Simulation summary

| Formula | Space group | Theory | Remark | Result |
|---|---|---|---|---|
| Ru₂Si | Pnma, no. 62 | r2SCAN + defect scattering theory | not checked against measurements | residual resistivity per at.% of excess Ru (dilute limit, with Ru on Si's site as the compensating defect) 43.1 μΩ cm; residual resistivity per at.% of excess Si (dilute limit, with Si on Ru's site as the compensating defect, at the 4c Ru site whose nearest neighbor is Si at 2.45 Å) 52.2 μΩ cm |
| ruthenium monosilicide | Pm3̄m, no. 221 | r2SCAN + defect scattering theory | not checked against measurements; may not be converged with the cell's size | residual resistivity per at.% of excess Ru (dilute limit, with Si vacancy as the compensating defect) 18.6 μΩ cm; residual resistivity per at.% of excess Si (dilute limit, with Ru vacancy as the compensating defect) 7.98 μΩ cm |